Simulation summary

Task: estimate the r2SCAN ΔSCF on r2SCAN+rVV10 geometries result for a surface O atom (bonded to H and Ge, and to Ga of the adsorbate; 0.1 Å below the adsorbate-free surface's top heavy atom) beside the adsorbed product of the step O-H* + GaMe3 → O-GaMe2* + CH4 on Ge(100)-(2×1):H,OH with one of each on every dimer and all OH along the same edge of the row (at a coverage of 0.78/nm²) (remark: its lab check passed, but had no case like this; the product may have lower forms).
Answer: O 1s core-level binding energy (CLBE, from the surface's pre-adsorption vacuum level, aligned to one measured peak) 536.91 eV

Q: What does harmonic transition-state theory on optB88-vdW//rev-vdW-DF2 give for the reaction BH3* + F* → BH2* + HF* on Rh(111) precovered with 11.9 F per nm² (1.01 nm² cell) (remark: the same calculation in rev-vdW-DF2 missed its lab check on clean surfaces' barriers; an adsorbed state may be short-lived; only an estimate, as no saddle converged)?
A: The 300 °C reverse rate constant per site at unit coverages, log10(k/s⁻¹) is -8.7.

Q: What does r2SCAN+rVV10 give for a single W adatom on Ta(110) with Zr in a quarter of its top layer (remark: this method missed its lab check on metal adatoms; the slab's magnetism may be an artefact; the added element's arrangement is assumed)?
A: The Ead, free-atom reference (negative for exothermic adsorption) is -6.605 eV.

Task: estimate the ωB97M-V//ωB97X-D3(BJ) result for the gas-phase dissociation PdMe2(PMe3)⁻ → PdMe(PMe3)⁻ + CH3 (remark: not checked against measurements).
Answer: D(0 K) 0.94 eV

Q: What does HSE06 ΔSCF on r2SCAN+rVV10 geometries give for an O atom (in C2H5O; bonded to C, and to Ga of the surface; accepting an H bond from O) of the adsorbed product of the step OH* + EtOH → OEt* + H2O on hydroxylated (010) surface of β-Ga2O3 with OH densities of 5.8 nm⁻² (terminal) and 5.8 nm⁻² (bridging) (at a coverage of 0.73/nm²) (remark: not checked against measurements; the product may have lower forms)?
A: The O 1s binding energy shift referenced to O bonded to H and C in gaseous ethanol is -2.72 eV.

Q: What does BEEF-vdW on rev-vdW-DF2 geometries give for an ordered monolayer of the phosphonic acid C10H6F17O3P (R-PO(OH)2 → RPO3H* + ½ H2, R = 1H,1H,2H,2H-perfluorodecyl) on bare Pt(111) (3 molecules per nm², 1 per cell) (remark: this kind of calculation missed its lab check; such changes were mostly too negative)?
A: The work function shift relative to the uncoated surface is 0.02 eV.

Q: What does DFT (PBEsol) give for a single S adatom on Al(110) (remark: not checked against measurements)?
A: The Ead, free-atom reference (negative for exothermic adsorption) is -5.260 eV.

Task: estimate the binary-encounter-Bethe (BEB) theory on G0W0 levels//ωB97X-D3(BJ) result for gaseous SbF2Cl (name: chlorodifluoroantimony) (remark: this method missed its lab check).
Answer: σ_max (total electron-impact ionization) 9.17 Å²

Q: What does rev-vdW-DF2 give for the band of the antisymmetric Si-Cl stretch of Cl bonded to Si (mixed with the symmetric Si-N stretch of NH bonded to two Si; 2 modes per cell) at the reacting site after the step N-H* + SiCl4 → N-SiCl3* + HCl on (0001) surface of β-Si3N4 bearing 6.0 NH2 and 6.0 NH per square nanometer (simulation cell of 1.5 nm²) (remark: such values missed their lab check in r2SCAN+rVV10; the product may have lower forms; less sure, as it couples to atoms that were held)?
A: The intensity-weighted mean harmonic frequency is 551 1/cm.

Q: What does DFT (PBEsol) give for Al diffusion along the coincidence interface of Mo(110) with Ti-terminated TiN(111) (matched at 14:13 surface cells, rotated by 0.8°, TiN strained by 0.2% and -2.7%) (remark: the same calculation in r2SCAN missed its lab check; an idealized interface)?
A: The Em of the substitutional Al–Mo vacancy pair along [-111] is 1.39 eV and the Em of the substitutional Al–Mo vacancy pair along [1-12] is 1.39 eV.

Task: estimate the one-shot HSE06 on r2SCAN+rVV10 orbitals and geometries result for an unsupported (100) thin film of fluorite-structured CeO2 (Fm-3m) with 6 cation layers (NH substituted for O on both faces, 1 per face per 29 Å² cell) (remark: not checked against measurements; sensitive to the arrangement of H; the k-mesh can miss a band edge).
Answer: two-surface average ionization energy (IE) 6.04 eV

Task: estimate the r2SCAN+rVV10 result for a surface Zn atom (bonded to 5 O, and to Cl of the adsorbate; 1.0 Å below the adsorbate-free surface's top heavy atom) beside intact adsorbed BCl3 on hydroxylated wz-ZnO(0001) (5.6 μ-OH nm⁻²) (at a coverage of 0.92/nm²) (remark: the slab has an unscreened polarization field; at best metastable, as a reacted form is lower; a bond of the surface opens).
Answer: shortest Zn-O bond distance 2.07 angstrom, longest Zn–O bond 2.21 angstrom and interatomic distance of the Zn-Cl bond (substrate to adsorbate) 2.61 angstrom

Q: What does r2SCAN+rVV10 give for antipolar orthorhombic (Pbca) Hf0.75Zr0.25O2 doped with 6.25 cat.% Ti (0 GPa, Hf23Zr7Ti2O64 quasirandom supercell, single configuration) (remark: not checked against measurements)?
A: The total energy relative to the ferroelectric orthorhombic phase (Pca21) is -16.3 meV per formula unit.

Task: estimate the PBE0-D3(BJ) on r2SCAN+rVV10 geometries result for the reaction Si-CH3 + CH3OH → Si-OCH3 + CH4 of one molecule with one Si-CH3 bond in amorphous SiC:H with a hydrogen content of 42 at.% (simulation cell Si40C44H60) (one 1.89 Å bond taken as a low-product site, its attacked Si bound to 4 C and its leaving C bound to 3 H and 1 Si at 104°, 109° and 122° to the bond) (remark: the same calculation in r2SCAN+rVV10 missed its lab check on reaction energies; the glass is a bond-switching model).
Answer: energy of reaction (referenced to the free gas and pristine glass, with the byproduct desorbed to the gas phase, negative when favorable) -1.35 eV

Q: What does rev-vdW-DF2 give for TiF4* + SiCl3* -> TiF3* + SiCl3F* on Si/Ti-terminated Ti5Si3 (0001) (remark: the program warned about an electronic state; the barrier may be too low, as DFT didn't follow the whole path; a much lower path may exist)?
A: The breaking Ti-F bond distance at the TS is 2.47 angstrom, the d(F–Si) at the transition state for the incipient bond is 2.00 angstrom, the magnitude of the imaginary vibrational wavenumber at the saddle point, slab kept rigid is 145 1/cm, the transition-state net Bader charge of the adsorbate is -1.50 e and the ΔE_ZPE‡ for the forward reaction is -0.03 eV.

Q: What does binary-encounter-Bethe (BEB) theory on G0W0 levels//ωB97X-D3(BJ) give for gaseous InMeBr (name: bromo(methyl)indium) (remark: this method missed its lab check)?
A: The σ_max (total electron-impact ionization) is 12.4 Å².